Relaxed structures from a DFT study of an N vacancy near the interface of Si3N4 on the polar faces of GaN

They can include metastable forms and reference structures, such as a clean host or a free molecule. Learned potentials proposed many of the starting structures, and made any amorphous part.

A periodic cell (Ga75H21N145Si50, charge +2, net moment 1 μB), relaxed in r2SCAN:
291
Lattice="11.4786 0 0 -0.4415 11.4701 0 -0.2932 -0.2245 23.9293" pbc="T T T"
H 7.285 10.391 0.063
N 10.191 1.234 0.448
N 0.065 6.646 0.524
N 9.204 4.425 0.694
N 6.125 4.973 0.744
N 7.038 1.981 0.791
N 3.862 2.709 0.843
N 0.782 3.58 0.848
N 3.081 5.791 0.842
N 10.582 9.652 0.799
N 1.742 0.448 0.872
N 8.325 7.37 0.923
N 5.289 8.099 0.931
N 2.211 8.886 0.879
N 4.417 11.187 0.988
N 7.466 10.429 1.052
Ga 8.772 2.525 1.283
Ga 0.44 1.687 1.382
Ga 5.723 3.169 1.434
Ga 10.975 4.897 1.433
Ga 4.764 6.277 1.433
Ga 1.815 7.048 1.376
Ga 10.161 7.855 1.354
Ga 0.879 10.203 1.431
Ga 9.283 10.982 1.358
Ga 2.609 4.108 1.474
Ga 7.85 5.575 1.456
Ga 6.629 0.326 1.574
Ga 3.396 0.933 1.564
Ga 7.03 8.634 1.583
Ga 3.955 9.367 1.561
N 0.378 1.757 3.349
N 8.821 2.524 3.284
N 10.989 4.853 3.344
N 10.129 7.863 3.31
N 9.253 10.955 3.323
N 5.677 3.271 3.38
N 2.594 4.021 3.409
N 7.888 5.565 3.372
N 4.833 6.332 3.392
N 1.716 7.107 3.355
N 0.841 10.144 3.391
N 6.584 0.227 3.488
N 3.492 0.974 3.479
N 7.028 8.633 3.48
N 3.937 9.385 3.464
Ga 1.694 0.468 4.035
Ga 10.116 1.257 4.017
Ga 7.044 2.031 4.018
Ga 0.825 3.528 4.009
Ga 9.231 4.292 3.992
Ga 6.12 5.047 4.033
Ga 3.042 5.825 4.001
Ga -0.03 6.622 4.025
Ga 8.374 7.348 4.025
Ga 2.144 8.877 4.049
Ga 10.558 9.659 3.999
Ga 3.922 2.765 4.066
Ga 5.257 8.096 4.083
Ga 7.497 10.437 4.053
Ga 4.376 11.18 4.102
N 9.228 4.294 5.938
N 1.699 0.476 5.993
N 10.107 1.243 5.973
N 7.024 2.014 5.968
N 3.917 2.768 6.004
N 0.823 3.528 5.96
N 6.128 5.05 5.969
N 3.034 5.823 5.957
N -0.053 6.601 5.966
N 8.359 7.359 5.96
N 5.245 8.111 6.009
N 2.143 8.893 5.99
N 10.545 9.663 5.952
N 7.475 10.429 5.991
N 4.36 11.181 6.034
Ga 6.579 0.227 6.622
Ga 3.459 0.987 6.643
Ga 0.391 1.753 6.643
Ga 8.782 2.515 6.608
Ga 5.687 3.268 6.618
Ga 2.586 4.045 6.614
Ga 10.992 4.808 6.595
Ga 7.898 5.572 6.571
Ga 4.797 6.317 6.609
Ga 1.722 7.103 6.603
Ga 10.115 7.894 6.611
Ga 7.022 8.637 6.593
Ga 3.91 9.387 6.627
Ga 0.822 10.167 6.642
Ga 9.236 10.929 6.63
N 10.995 4.808 8.546
N 7.886 5.586 8.505
N 1.718 7.106 8.541
N 7.006 8.643 8.53
N 6.556 0.212 8.579
N 3.452 0.988 8.598
N 0.395 1.746 8.613
N 8.765 2.514 8.556
N 5.673 3.256 8.563
N 2.579 4.036 8.569
N 4.793 6.307 8.553
N 10.113 7.923 8.558
N 3.899 9.376 8.564
N 0.823 10.17 8.611
N 9.224 10.927 8.585
Ga 9.207 4.321 9.129
Ga -0.054 6.619 9.139
Ga 8.34 7.372 9.129
Ga 5.243 8.102 9.139
Ga 10.092 1.245 9.205
Ga 6.998 1.994 9.201
Ga 3.902 2.774 9.221
Ga 0.833 3.534 9.244
Ga 6.136 5.04 9.157
Ga 3.016 5.819 9.194
Ga 2.14 8.874 9.221
Ga 7.452 10.412 9.191
Ga 4.327 11.159 9.178
Ga 1.713 0.464 9.293
Ga 10.551 9.694 9.29
N 8.341 7.398 11.046
N 10.062 1.257 11.145
N 9.187 4.358 11.052
N 6.139 5.009 11.104
N 3.001 5.818 11.137
N -0.072 6.652 11.059
N 5.248 8.073 11.075
N 4.278 11.112 11.122
N 6.985 1.969 11.173
N 3.894 2.781 11.186
N 0.817 3.543 11.24
N 2.144 8.845 11.176
N 7.431 10.408 11.158
N 1.727 0.453 11.298
N 10.554 9.759 11.326
Ga 10.947 4.883 11.64
Ga 6.483 0.158 11.723
Ga 8.767 2.58 11.686
Ga 7.864 5.644 11.709
Ga 4.793 6.279 11.676
Ga 10.085 7.916 11.737
Ga 6.997 8.609 11.705
Ga 3.927 9.297 11.738
Ga 3.508 0.99 11.823
Ga 5.674 3.249 11.772
Ga 1.666 7.061 11.794
Ga 0.342 1.733 11.858
Ga 2.585 4.075 11.905
Ga 9.122 11.013 11.86
Ga 0.927 10.114 11.992
H 0.181 1.54 13.396
H 3.952 1.203 13.483
N 8.919 2.966 13.539
N 6.07 -0.068 13.552
N 10.765 5.203 13.574
N 8.053 5.797 13.633
N 4.991 6.141 13.573
N 9.979 7.831 13.642
N 6.97 8.324 13.608
N 1.381 7.117 13.721
N 4.043 8.692 13.736
N 5.552 3.179 13.849
N 2.912 4.296 13.784
N 8.969 0.005 13.941
N 1.569 9.811 13.935
H -0.042 4.538 13.982
H 6.519 3.416 14.098
Si 9.118 4.586 14.066
Si 8.376 7.434 14.148
H 4.234 9.639 14.101
Si -0.238 6.829 14.242
Si 5.481 7.636 14.179
Si 4.518 4.692 14.299
H 0.412 2.673 14.407
Si 2.374 8.316 14.439
Si 5.477 1.306 14.475
H 9.279 10.982 14.474
Si 6.911 11.185 14.646
Si 8.774 1.721 14.676
N 0.525 3.383 15.14
N 7.182 1.393 15.245
Si 2.15 3.896 15.247
Si 0.852 10.588 15.199
N 1.475 0.796 15.482
N 10.623 10.639 15.617
N 9.169 4.326 15.736
N 3.359 2.721 15.81
N 4.6 0.455 15.907
N 10.031 1.826 15.898
N 5.681 7.67 15.899
N 8.431 7.862 15.869
N 4.647 4.886 16.028
N -0.405 6.747 15.995
N 6.57 10.239 16.031
Si 10.573 3.443 16.138
N 2.791 7.955 16.131
Si -0.162 0.792 16.227
Si 2.98 1.161 16.234
H 9.027 5.118 16.347
N 1.932 5.181 16.449
Si 7.008 8.614 16.453
H 6.575 2.171 16.756
Si 4.588 3.375 16.831
N 1.226 9.976 16.826
Si 9.789 7.548 16.859
Si 4.36 7.877 16.896
Si 5.138 10.849 16.922
Si 0.46 5.693 17.134
Si 3.433 5.345 17.219
Si -0.422 10.169 17.227
N 5.932 2.584 17.466
Si 2.446 9.076 17.47
N 4.167 9.535 17.508
N 11.037 4.156 17.596
H 6.803 6.033 17.818
N 2.548 1.253 17.893
N 10.238 8.896 17.874
N -0.19 0.28 17.963
H 1.722 0.715 18.135
N 9.401 6.411 18.069
N 4.083 6.64 18.119
N 3.616 3.899 18.187
N 6.98 8.792 18.189
H 8.963 2.098 18.281
N 6.49 0.121 18.379
N 0.569 6.665 18.563
Si 7.939 5.968 18.753
Si 5.995 1.695 18.921
Si 2.816 2.59 18.893
Si 7.201 10.388 18.946
Si 10.055 3.847 19.038
N 9.614 2.165 19.066
N 2.016 8.721 19.157
N 8.387 4.438 19.344
Si 10.315 0.651 19.396
Si 10.561 6.44 19.369
Si 10.037 9.258 19.547
N 8.862 10.657 19.473
Si 6.493 8.05 19.713
N 4.246 1.888 19.823
Si 4.263 6.15 19.825
Si 1.572 7.207 19.875
N 1.574 2.993 20.033
N 10.976 4.885 20.066
Si 1.712 10.131 20.125
N 5.425 4.802 20.171
N 2.557 5.808 20.233
N 7.511 6.814 20.228
N 6.566 2.505 20.321
N 9.912 7.747 20.294
N -0.016 9.926 20.324
N 4.907 7.739 20.378
N 6.516 9.703 20.387
N 2.093 0.352 20.506
Si 7.162 4.116 20.467
N 3.524 10.328 20.51
Si 1.198 4.615 20.608
Si 4.995 3.215 20.736
Si 3.747 0.511 20.846
Si 4.845 9.378 20.989
H -0.336 10.667 20.956
N 10.949 0.946 21.1
Si 1.1 1.599 21.071
Si 8.726 7.331 21.458
N 0.738 7.36 21.517
H 0.199 8.222 21.468
Si 7.275 10.05 21.967
N 8.336 0.24 22.199
N 7.362 4.33 22.195
N 4.509 3.489 22.346
N 0.811 4.804 22.311
N 9.581 6.004 22.337
N 8.22 8.708 22.287
N 4.101 0.835 22.468
Si 9.796 1.248 22.531
N 10.124 3.025 22.529
H 5.357 6.033 22.519
N 5.472 10.001 22.511
H 7.567 0.763 22.641
N 1.657 2.24 22.573
Si -0.121 6.225 22.645
Si 8.984 4.392 22.86
Si 5.75 4.675 22.935
Si 3.406 2.32 23.076
Si 0.389 3.345 23.066
Si 4.092 10.792 23.218
H 10.243 9.43 23.707
H 7.97 7.3 23.843
H 5.022 7.941 23.843
H 1.989 8.698 23.789

A periodic cell (Ga75H21N145Si50, charge +1), relaxed in r2SCAN:
291
Lattice="11.4786 0 0 -0.4415 11.4701 0 -0.2932 -0.2245 23.9293" pbc="T T T"
H 7.309 10.342 0.027
N 10.18 1.232 0.445
N 0.047 6.638 0.536
N 9.194 4.409 0.685
N 1.716 0.442 0.846
N 7.012 1.966 0.787
N 3.85 2.715 0.843
N 0.775 3.573 0.837
N 6.138 4.977 0.761
N 3.073 5.785 0.848
N 2.198 8.876 0.832
N 10.567 9.641 0.787
N 8.321 7.358 0.925
N 5.286 8.089 0.893
N 4.373 11.137 0.862
N 7.454 10.412 1.022
Ga 8.757 2.509 1.261
Ga 9.27 10.976 1.339
Ga 0.425 1.684 1.368
Ga 5.709 3.172 1.42
Ga 10.963 4.883 1.422
Ga 4.764 6.268 1.418
Ga 1.802 7.041 1.361
Ga 10.152 7.847 1.353
Ga 0.866 10.193 1.399
Ga 6.609 0.296 1.528
Ga 3.381 0.924 1.502
Ga 2.595 4.103 1.471
Ga 7.855 5.565 1.461
Ga 3.943 9.344 1.506
Ga 7.022 8.62 1.563
N 0.371 1.748 3.339
N 8.81 2.51 3.271
N 10.981 4.84 3.338
N 1.708 7.099 3.344
N 10.121 7.854 3.31
N 9.242 10.944 3.309
N 6.564 0.207 3.445
N 3.489 0.957 3.431
N 5.67 3.263 3.372
N 2.585 4.011 3.407
N 7.886 5.555 3.377
N 4.828 6.324 3.382
N 3.928 9.374 3.417
N 0.833 10.132 3.366
N 7.019 8.621 3.463
Ga 1.692 0.457 4.008
Ga 10.108 1.245 4.002
Ga 7.032 2.014 3.992
Ga 3.915 2.748 4.044
Ga 0.817 3.517 4.003
Ga 9.225 4.276 3.986
Ga 6.114 5.037 4.024
Ga 3.036 5.816 3.989
Ga -0.036 6.609 4.018
Ga 8.367 7.339 4.02
Ga 2.138 8.868 4.028
Ga 10.551 9.65 3.986
Ga 7.484 10.425 4.032
Ga 5.247 8.089 4.064
Ga 4.361 11.164 4.075
N 7.019 1.997 5.947
N 9.225 4.28 5.933
N 3.031 5.812 5.948
N 10.541 9.652 5.94
N 1.697 0.463 5.97
N 10.104 1.23 5.96
N 3.912 2.751 5.986
N 0.819 3.516 5.954
N 6.124 5.038 5.961
N -0.055 6.588 5.96
N 8.354 7.349 5.957
N 5.238 8.101 5.992
N 2.141 8.881 5.972
N 7.469 10.417 5.973
N 4.354 11.166 6.01
Ga 6.572 0.213 6.61
Ga 3.456 0.973 6.631
Ga 0.389 1.738 6.633
Ga 8.776 2.5 6.597
Ga 5.682 3.253 6.604
Ga 2.585 4.031 6.606
Ga 10.989 4.795 6.593
Ga 7.894 5.558 6.566
Ga 4.793 6.305 6.603
Ga 1.721 7.091 6.597
Ga 10.113 7.882 6.605
Ga 7.015 8.626 6.585
Ga 3.905 9.375 6.618
Ga 0.82 10.156 6.63
Ga 9.231 10.916 6.62
N 8.766 2.5 8.544
N 5.672 3.242 8.55
N 10.997 4.794 8.542
N 7.886 5.569 8.5
N 4.793 6.293 8.546
N 1.721 7.093 8.536
N 7.002 8.63 8.523
N 6.554 0.198 8.566
N 3.451 0.973 8.582
N 0.395 1.732 8.602
N 2.582 4.023 8.561
N 10.114 7.909 8.551
N 3.898 9.36 8.554
N 0.824 10.155 8.598
N 9.222 10.914 8.575
Ga 9.21 4.305 9.129
Ga -0.05 6.605 9.139
Ga 8.34 7.358 9.123
Ga 5.239 8.086 9.141
Ga 10.093 1.231 9.201
Ga 6.998 1.983 9.193
Ga 3.902 2.757 9.22
Ga 0.837 3.519 9.244
Ga 6.134 5.023 9.157
Ga 3.017 5.805 9.199
Ga 2.139 8.862 9.223
Ga 7.451 10.4 9.189
Ga 4.323 11.145 9.176
Ga 1.714 0.449 9.29
Ga 10.552 9.683 9.287
N 8.345 7.38 11.037
N 10.066 1.244 11.139
N 9.197 4.341 11.051
N 6.142 4.989 11.106
N 3.004 5.804 11.143
N -0.062 6.637 11.057
N 5.245 8.049 11.076
N 4.277 11.096 11.112
N 6.992 1.961 11.16
N 3.897 2.762 11.176
N 0.826 3.53 11.24
N 2.146 8.833 11.178
N 7.432 10.394 11.155
N 1.724 0.435 11.279
N 10.556 9.745 11.319
Ga 10.958 4.869 11.649
Ga 6.479 0.152 11.711
Ga 8.773 2.565 11.695
Ga 7.871 5.624 11.709
Ga 4.796 6.253 11.699
Ga 10.091 7.901 11.731
Ga 6.997 8.589 11.7
Ga 3.931 9.284 11.745
Ga 5.672 3.224 11.774
Ga 1.673 7.051 11.81
Ga 3.5 0.97 11.857
Ga 0.35 1.716 11.857
Ga 2.599 4.056 11.92
Ga 9.127 11.001 11.867
Ga 0.929 10.105 12.003
H 0.202 1.526 13.394
N 6.089 -0.036 13.538
H 3.837 1.146 13.454
N 8.932 2.947 13.547
N 10.782 5.194 13.581
N 8.069 5.772 13.627
N 5.002 6.099 13.596
N 9.987 7.816 13.63
N 6.973 8.281 13.592
N 1.392 7.118 13.734
N 4.05 8.675 13.739
N 2.939 4.269 13.797
N 9.007 -0.01 13.93
N 5.569 3.136 13.86
N 1.564 9.809 13.95
H -0.026 4.53 13.998
H 6.539 3.378 14.095
Si 9.136 4.568 14.075
Si 8.388 7.412 14.138
H 4.254 9.614 14.115
Si 5.485 7.605 14.185
Si 4.546 4.645 14.345
Si -0.228 6.827 14.254
H 0.43 2.658 14.438
Si 5.554 1.309 14.536
Si 2.376 8.326 14.466
H 9.307 10.964 14.476
Si 6.943 11.165 14.613
Si 8.807 1.708 14.702
N 0.537 3.388 15.15
Si 0.875 10.588 15.233
N 7.223 1.364 15.265
Si 2.16 3.895 15.259
N 1.502 0.794 15.496
N 9.187 4.32 15.744
N 10.649 10.636 15.655
N 3.351 2.725 15.845
N 8.448 7.84 15.849
N 4.628 0.439 15.891
N 10.07 1.825 15.905
N 5.68 7.637 15.901
N 6.578 10.168 15.933
N -0.401 6.767 16.006
N 4.694 4.827 16.082
Si 10.594 3.446 16.163
N 2.795 8.02 16.158
Si -0.125 0.795 16.26
Si 3.001 1.161 16.266
H 9.029 5.11 16.354
N 1.942 5.238 16.4
Si 7.022 8.576 16.43
Si 9.785 7.555 16.875
Si 4.364 7.912 16.894
N 1.26 10.006 16.875
Si 5.238 10.85 16.896
H 6.401 2.037 17.033
Si 4.526 3.334 16.96
Si 0.485 5.731 17.14
Si 3.437 5.38 17.201
Si -0.392 10.18 17.272
N 4.226 9.563 17.525
N 11.059 4.187 17.608
Si 2.49 9.146 17.56
N 5.688 2.358 17.698
H 6.787 6.027 17.835
N 2.573 1.319 17.922
N 10.263 8.897 17.903
N -0.16 0.297 17.987
N 9.378 6.411 18.077
N 4.059 6.686 18.107
N 6.794 0.109 18.179
N 3.493 3.983 18.198
N 7.061 8.758 18.152
H 1.951 0.612 18.285
H 8.746 2.117 18.614
N 0.585 6.724 18.579
Si 7.909 5.967 18.784
Si 2.669 2.703 18.918
Si 7.341 10.361 18.854
Si 10.049 3.865 19.041
Si 5.878 1.299 19.131
N 9.627 2.185 19.118
N 8.344 4.408 19.336
N 2.079 8.818 19.295
Si 10.349 0.666 19.401
Si 10.549 6.482 19.358
N 8.939 10.665 19.475
Si 10.044 9.267 19.587
Si 6.497 8.105 19.71
Si 4.257 6.262 19.824
Si 1.582 7.245 19.922
N 4.947 -0.132 19.979
N 1.321 3.003 19.977
N 3.853 2.239 20.072
N 10.921 4.949 20.07
N 5.413 4.887 20.172
N 7.48 6.841 20.245
N 2.551 5.848 20.267
N 9.88 7.747 20.297
N 4.88 7.939 20.291
N 6.646 9.747 20.321
N 6.395 2.456 20.369
Si 7.115 4.018 20.443
N 2.134 0.281 20.529
N -0.104 9.902 20.49
Si 1.619 10.023 20.508
Si 1.118 4.635 20.608
Si 4.888 3.349 20.747
Si 3.758 0.706 20.787
Si 4.867 9.762 20.752
N 10.978 0.922 21.131
Si 1.116 1.579 21.061
H -0.452 10.69 21.052
Si 8.695 7.341 21.461
N 0.689 7.367 21.545
H 0.127 8.214 21.495
Si 7.318 10.079 21.909
N 8.369 0.268 22.158
N 7.36 4.285 22.177
N 0.776 4.822 22.316
N 8.226 8.728 22.309
N 4.508 3.596 22.406
N 9.547 6.012 22.357
N 5.514 10.114 22.401
H 7.572 0.803 22.524
N 4.061 0.902 22.467
Si 9.814 1.252 22.513
N 1.672 2.282 22.541
N 10.125 3.026 22.521
H 5.466 6.091 22.554
Si -0.16 6.232 22.65
Si 8.97 4.385 22.84
Si 5.78 4.702 22.945
Si 0.381 3.35 23.049
Si 3.404 2.397 23.062
Si 4.211 10.934 23.094
H 1.947 8.663 23.738
H 10.21 9.408 23.696
H 7.975 7.278 23.844
H 5.027 7.911 23.803

A periodic cell (Ga75H21N145Si50, charge -2, net moment 1 μB), relaxed in r2SCAN:
291
Lattice="11.4786 0 0 -0.4415 11.4701 0 -0.2932 -0.2245 23.9293" pbc="T T T"
H 7.237 10.445 0.163
N 10.226 1.254 0.451
N 0.07 6.638 0.522
N 9.218 4.41 0.681
N 7.05 1.97 0.828
N 3.885 2.694 0.833
N 0.816 3.583 0.833
N 6.164 4.968 0.761
N 3.109 5.78 0.849
N 2.234 8.87 0.802
N 10.608 9.641 0.791
N 4.409 11.106 0.774
N 1.741 0.445 0.864
N 8.352 7.354 0.923
N 5.337 8.084 0.891
N 7.557 10.406 1.172
Ga 8.797 2.499 1.26
Ga 1.833 7.043 1.329
Ga 10.181 7.851 1.346
Ga 3.449 0.869 1.439
Ga 0.459 1.693 1.366
Ga 5.736 3.158 1.42
Ga 10.99 4.886 1.411
Ga 4.8 6.272 1.409
Ga 0.906 10.187 1.375
Ga 9.331 10.993 1.366
Ga 6.627 0.264 1.49
Ga 2.638 4.086 1.454
Ga 7.882 5.561 1.456
Ga 3.986 9.362 1.458
Ga 7.071 8.632 1.576
N 0.403 1.755 3.344
N 8.842 2.511 3.283
N 11.005 4.84 3.333
N 1.733 7.096 3.326
N 10.145 7.855 3.311
N 6.578 0.211 3.447
N 3.522 0.947 3.401
N 5.69 3.266 3.376
N 2.613 4.008 3.398
N 7.91 5.553 3.377
N 4.852 6.323 3.379
N 3.957 9.371 3.392
N 0.865 10.125 3.357
N 9.301 10.955 3.35
N 7.044 8.607 3.487
Ga 1.727 0.455 3.977
Ga 10.143 1.254 4.014
Ga 7.056 2.007 3.974
Ga 3.937 2.733 4.025
Ga 0.844 3.521 3.995
Ga 9.249 4.274 3.983
Ga 6.137 5.036 4.02
Ga 3.06 5.814 3.971
Ga -0.011 6.61 4.005
Ga 8.392 7.336 4.022
Ga 2.171 8.866 4.006
Ga 10.587 9.649 3.991
Ga 7.514 10.433 4
Ga 5.267 8.091 4.053
Ga 4.387 11.159 4.059
N 7.035 1.998 5.946
N 9.242 4.281 5.938
N 3.047 5.81 5.941
N 1.716 0.462 5.958
N 10.124 1.234 5.976
N 3.927 2.747 5.979
N 0.838 3.518 5.954
N 6.139 5.038 5.963
N -0.037 6.587 5.955
N 8.373 7.345 5.964
N 5.251 8.1 5.991
N 2.161 8.878 5.962
N 10.564 9.647 5.95
N 7.487 10.417 5.965
N 4.369 11.162 6.006
Ga 6.59 0.211 6.596
Ga 3.471 0.969 6.621
Ga 0.41 1.737 6.628
Ga 8.79 2.5 6.595
Ga 5.697 3.249 6.595
Ga 2.602 4.03 6.597
Ga 11.006 4.795 6.589
Ga 7.909 5.557 6.566
Ga 4.806 6.306 6.596
Ga 1.737 7.091 6.588
Ga 10.131 7.879 6.603
Ga 7.031 8.63 6.572
Ga 3.919 9.374 6.611
Ga 0.841 10.156 6.621
Ga 9.246 10.915 6.612
N 8.769 2.501 8.55
N 5.676 3.243 8.549
N 11.002 4.796 8.545
N 7.888 5.57 8.505
N 4.796 6.294 8.545
N 1.725 7.094 8.534
N 7.006 8.63 8.521
N 6.56 0.197 8.563
N 3.458 0.973 8.581
N 0.403 1.732 8.605
N 2.588 4.024 8.56
N 10.119 7.907 8.554
N 3.901 9.361 8.554
N 0.832 10.156 8.598
N 9.228 10.912 8.577
Ga 9.213 4.305 9.128
Ga -0.047 6.606 9.14
Ga 8.343 7.36 9.121
Ga 5.243 8.088 9.138
Ga 10.098 1.229 9.199
Ga 7 1.98 9.191
Ga 3.907 2.756 9.216
Ga 0.841 3.519 9.241
Ga 6.135 5.024 9.156
Ga 3.02 5.807 9.195
Ga 2.143 8.863 9.225
Ga 7.456 10.4 9.187
Ga 4.331 11.145 9.172
Ga 1.719 0.449 9.291
Ga 10.559 9.682 9.287
N 8.336 7.381 11.038
N 10.06 1.242 11.142
N 9.19 4.342 11.053
N 6.135 4.992 11.107
N 2.998 5.806 11.143
N -0.07 6.638 11.062
N 5.239 8.051 11.076
N 4.274 11.096 11.114
N 6.985 1.958 11.163
N 3.895 2.764 11.177
N 0.821 3.53 11.24
N 2.142 8.834 11.183
N 7.429 10.393 11.157
N 1.725 0.436 11.29
N 10.556 9.744 11.325
Ga 10.95 4.869 11.649
Ga 6.478 0.147 11.719
Ga 8.766 2.563 11.694
Ga 7.863 5.627 11.71
Ga 4.79 6.258 11.701
Ga 10.079 7.905 11.736
Ga 6.988 8.59 11.704
Ga 5.669 3.227 11.781
Ga 1.663 7.053 11.814
Ga 3.925 9.284 11.754
Ga 3.502 0.973 11.85
Ga 0.344 1.716 11.856
Ga 2.591 4.057 11.914
Ga 9.124 10.996 11.878
Ga 0.923 10.104 12.019
H 0.183 1.54 13.393
N 6.071 -0.06 13.543
H 3.893 1.169 13.47
N 8.901 2.949 13.547
N 10.754 5.195 13.579
N 8.043 5.774 13.631
N 4.981 6.106 13.6
N 9.953 7.816 13.637
N 6.945 8.281 13.593
N 1.362 7.123 13.734
N 4.027 8.674 13.746
N 2.919 4.27 13.789
N 5.549 3.146 13.853
N 8.974 -0.008 13.951
H -0.056 4.531 14.003
N 1.547 9.809 13.96
H 6.516 3.378 14.106
Si 9.11 4.569 14.077
H 4.227 9.613 14.126
Si 8.353 7.416 14.154
Si 5.461 7.612 14.203
Si 4.525 4.647 14.339
Si -0.258 6.828 14.257
H 0.4 2.651 14.431
Si 5.494 1.29 14.52
Si 2.35 8.325 14.482
H 9.282 10.972 14.496
Si 6.912 11.163 14.638
Si 8.767 1.708 14.703
N 0.507 3.39 15.134
Si 2.133 3.89 15.249
Si 0.846 10.581 15.245
N 7.179 1.367 15.257
N 1.467 0.791 15.489
N 10.621 10.628 15.649
N 9.16 4.318 15.742
N 3.315 2.717 15.83
N 4.588 0.425 15.888
N 10.042 1.827 15.887
N 5.646 7.645 15.917
N 8.397 7.836 15.865
N -0.439 6.758 15.999
N 6.542 10.164 15.954
N 4.666 4.82 16.067
Si 10.568 3.441 16.158
N 2.755 8.013 16.159
Si -0.166 0.784 16.261
Si 2.963 1.154 16.266
H 9.003 5.1 16.366
N 1.914 5.233 16.38
Si 6.982 8.58 16.487
Si 4.492 3.328 16.946
Si 9.747 7.548 16.875
Si 4.316 7.917 16.901
N 1.226 10 16.878
Si 5.193 10.845 16.916
H 6.375 2.04 17.034
Si 0.461 5.726 17.132
Si 3.408 5.38 17.187
Si -0.424 10.18 17.284
N 4.179 9.558 17.525
N 11.038 4.181 17.598
Si 2.434 9.137 17.617
N 5.652 2.362 17.684
N 2.55 1.329 17.914
H 6.757 6.044 17.878
N 10.198 8.898 17.873
N -0.218 0.3 17.966
N 9.346 6.396 18.069
N 4.032 6.673 18.091
N 6.733 0.109 18.187
N 3.464 3.982 18.177
N 6.993 8.766 18.217
H 2.066 0.571 18.374
N 0.568 6.715 18.555
H 8.681 2.118 18.703
Si 7.885 5.984 18.821
Si 2.652 2.707 18.919
Si 7.23 10.369 18.938
Si 10.03 3.857 19.041
Si 5.796 1.293 19.128
N 9.609 2.182 19.112
N 8.326 4.412 19.339
Si 10.541 6.473 19.343
N 2.054 8.816 19.31
Si 10.323 0.648 19.411
N 8.847 10.672 19.461
Si 9.958 9.269 19.555
Si 4.231 6.244 19.812
Si 6.439 8.111 19.799
N 4.878 -0.115 19.916
Si 1.571 7.264 19.908
N 1.315 3.028 19.966
N 3.837 2.243 20.065
N 10.905 4.943 20.061
N 5.395 4.872 20.163
N 2.525 5.843 20.246
N 6.377 2.442 20.35
N 7.464 6.854 20.288
N 9.864 7.734 20.252
N 4.823 7.884 20.302
Si 7.104 3.994 20.441
N 6.523 9.756 20.442
N -0.22 9.972 20.354
N 2.089 0.292 20.485
Si 1.113 4.65 20.593
Si 4.88 3.336 20.748
Si 3.7 0.692 20.784
Si 4.672 9.767 20.761
Si 1.506 9.972 20.752
Si 1.131 1.584 21.038
H -0.578 10.694 20.984
N 10.993 0.971 21.107
N 0.636 7.33 21.497
Si 8.723 7.364 21.462
H 0.096 8.192 21.469
Si 7.413 10.151 21.967
N 8.508 0.364 22.06
N 7.377 4.259 22.172
N 0.798 4.833 22.305
N 8.341 8.774 22.282
N 4.086 0.846 22.444
N 4.531 3.574 22.411
N 9.551 6.014 22.357
H 7.71 0.794 22.538
Si 9.885 1.298 22.485
N 1.702 2.285 22.527
N 10.175 3.06 22.531
H 5.487 6.063 22.548
Si -0.16 6.227 22.634
Si 8.991 4.387 22.835
Si 5.8 4.676 22.945
N 6.063 10.45 22.905
Si 3.448 2.335 23.048
Si 0.429 3.361 23.043
Si 4.486 10.883 22.952
H 1.959 8.703 23.704
H 10.227 9.415 23.699
H 8.002 7.282 23.843
H 5.102 7.907 23.802
